amorphous InGaZnO4 of low density (4.75 g/cm³), O atom (bonded to 3 In and 1 Zn; 3.13 Å from the defect) at an O vacancy (charge +2; the missing O was bonded to 2 In and 2 Zn; nearest metals Zn at 1.9 Å, Zn at 2.3 Å, In at 2.3 Å, In at 3.0 Å and Zn at 3.3 Å) / DFT-r2SCAN (remark: such values missed their lab check; a learned potential made the glass; the structure isn't a minimum in HSE06; includes a lasting rearrangement of the glass) / ¹⁷O quadrupole coupling C_Q (eQV_zz/h) -3.46 MHz / ηQ 0.12